Computed values

Within DFT (r2SCAN), the substitutional Ru-Cl pair (both on Mo sites) in Mo [Im-3m, cubic] (108-site supercell, 3.06 Å apart on lattice sites 2.73 Å apart, no shared host neighbours) is found to have a d_min(Cl-Mo) of 2.49 Å and a displacement of Cl from the ideal lattice site of 0.38 Å.